Computed values

Formula	Case	Functional	Minimum O-Cu distance between adsorbate O and surface Cu [Å]
OH adsorbed on bare Cu(111)	coverage 1.14 per nm², intact	vdW-DF2	2.08